Calculated properties

4H-SiC (P6<sub>3</sub>mc, #186), B on the Si site (B<sub>Si</sub>), 4H polytype, charge 0, spin 1/2, on the hexagonal site of Si, about Cs symmetry, nucleus: C with 1 B at 1.65 Å and 3 Si at 1.91 to 1.92 Å, 3.12 Å from the atom with the most spin, mean of 2 alike by r2SCAN on HSE06 geometries (remark: in a test radical the isotropic part was over 25% off the all-electron value) -> isotropic ¹³C hyperfine coupling a 11.4 MHz, axial ¹³C hyperfine coupling b (A∥ = a + 2b) 4.68 MHz
C (Fd-3m), Cl on C's site, charge -1, spin 1, about C2v symmetry, nucleus: C with 4 C at 1.53 to 1.55 Å, 2.33 Å from the atom with the most spin, mean of 2 alike by PBEsol on HSE06 geometries -> isotropic ¹³C hyperfine coupling a 9.17 MHz, axial ¹³C hyperfine coupling b (A∥ = a + 2b) 0.73 MHz, net spin on the atom (in its Voronoi cell) 0.017 electrons